Computed values

According to r²SCAN, monoclinic KSO₂Cl (P2₁, No. 4) has a calculated density of 1.99 g/cm³ and an E_coh per atom of 3.70 eV per atom.
According to r²SCAN, tetragonal LiMo₂S₄ (I4₁22, No. 98) (wavelength: 633, thickness: 10) has a b* of 13, a chroma C* of 13, a fraction of incident solar radiation absorbed by a flat surface of 70 %, a visible light transmission (VLT) at 10 nm film thickness of 48 %, a width of the hyperbolic energy window of 0.00 eV and an absolute reflectance anisotropy between polarizations at 633 nm of 7 points.
According to r2SCAN with independent particles and HSE06's gap, at long wavelengths, KMoAsO6 (P312) has a static birefringence Δn (IPA) of 0.203 and a n(0) (IPA) of 2.02.
According to r2SCAN+rVV10, orthorhombic LiCaAs (Pnma, No. 62) has an εs of 16.2.
At the PBEsol, quasi-harmonic to first order level, hexagonal Zr₆FeAl₂ (P6̄2m, No. 189) shows an αL (directional mean, 300 K, PBEsol) of 8.3 ×10⁻⁶ K⁻¹, a mean linear CTE (300–1000 K, PBEsol) of 9.0 ×10⁻⁶ K⁻¹ and a GGA-PBEsol mean Grüneisen coefficient at 300 K of 1.34.
At the r²SCAN level, orthorhombic V₂Pd (Fmmm, No. 69) shows an average volume per atom of 13.7 Å3/atom.
At the HSE06 level, RbCdZrF7 (Cmcm) shows a calculated smallest direct band-gap energy Eg,dir of 7.55 eV.
At the PBEsol level, cubic Re₃As₇ (Im3̄m, No. 229) shows a calculated density of 10.75 g/cm³ and a D(EF) of 0.63 per eV per atom.
According to HSE06, tetragonal InPO₄ (I4₁/amd, No. 141) has a calculated bandgap of 5.15 eV. In experiments on InPO4 (orthorhombic, Cmcm), the band gap is 4.5 eV.
According to r2SCAN+rVV10, for the best-conducting or the mean polarisation, tetragonal In₂SbTe (P4/mmm, No. 123) has an energy of the lowest-lying plasmon mode for the most conducting or the mean polarization of 13.88 eV.
At the HSE06 level, monoclinic AlNbO₄ shows a calculated bandgap of 4.67 eV.
At the r2SCAN+rVV10 level, ThTe3 (P21/m) shows a formation energy from the elements of -1.14 eV per atom.